We ran r2SCAN+rVV10 on Pm2TbIn3Se6 (space group C2/m) (remark: 4f levels left out) and found that its energy above hull is 64 meV/atom and its density is 6.06 g/cm³.
When orthorhombic LiBaGe2 (space group Pnma) is calculated with r²SCAN, the permittivity at 633 nm (ε1) is 8.2 and the permittivity at 633 nm (ε2) is 8.4.
We ran r²SCAN on orthorhombic BaPtAs2 (space group Cmcm) and found that its field gradient Vzz (Ba) is -1.22 ×10²¹ V/m², its field gradient's asymmetry (Ba) is 0.96, its quadrupole coupling size (Ba) is 6.96 MHz and its highest NQR line (Ba) is 3.98 MHz.
We ran r2SCAN+U on triclinic YbWF6 (space group P-1) and found that its magnetisation is 0.17 T and its spin polarisation at Fermi level is 100 %.
When trigonal Ra3MgTaNbO9 (space group P3m1) is calculated with r2SCAN shifted to the HSE06 gap, the refractive index at long wavelengths is 2.08, the electronic permittivity is 4.33, the refractive index at 589 nm is 2.13, the birefringence at long wavelengths is 0.021, the birefringence at 589 nm is 0.024 and the Abbe number is 32.
We ran r²SCAN on Nb3Fe8Ni (space group R3m) and found that its field gradient Vzz (Ni) is -0.78 ×10²¹ V/m², its field gradient's asymmetry (Ni) is 0.00, its quadrupole coupling size (Ni) is 3.07 MHz and its highest NQR line (Ni) is 1.54 MHz.
When tetragonal La3SiN (space group P4/mbm) is calculated with r2SCAN+rVV10, the mean Bader charge (La) is 1.29 e, the mean Bader charge (Si) is -2.03 e and the mean Bader charge (N) is -1.83 e.
We ran r²SCAN on hexagonal LaIrAs (space group P63/mmc) and found that its field gradient Vzz (La) is -5.20 ×10²¹ V/m², its field gradient's asymmetry (La) is 0.00, its quadrupole coupling size (La) is 25.9 MHz, its highest NQR line (La) is 5.55 MHz, its field gradient Vzz (As) is -3.55 ×10²¹ V/m² and its field gradient's asymmetry (As) is 0.00.
When Sr2TcO4 (space group I4/mmm) is calculated with r²SCAN, the hole mass (in the ab plane) is 1.1 m_e.
We ran HSE on orthorhombic Cu2SiTe2Se (space group Cmc21) and found that its theoretical band gap is 1.01 eV.
When ZrNb3Fe8 (space group R3m) is calculated with r²SCAN, the formation energy is -0.05 eV per atom.
We ran r²SCAN on orthorhombic K2Cu2(SO4)3 (space group P212121) and found that its theoretical band gap is 1.00 eV.